Simulation summary

crystal; functional; lg(k_fwd/s⁻¹) at 200 °C; lg(k_fwd/s⁻¹) at 300 °C; lg(k_fwd/s⁻¹) at 400 °C; log10 of the reverse rate constant in s⁻¹ at 300 °C, per site at unit coverages
AlHCl* → AlCl* + H* on the Al-terminated RuAl(100) surface; harmonic transition-state theory on RPBE//rev-vdW-DF2; 4.0; 5.6; 6.7; 9.6